Calculated properties

monoclinic HfO2 in P21/c, Cr(Hf), total magnetic moment 3 μB for q = -1 and 4 μB for q = -2
functional: HISS
remark: this method missed its lab check
charge-state transition level (-/2-) referenced to the VBM: 4.99 eV
charge-state transition level (-/2-) under the CBM: 1.58 eV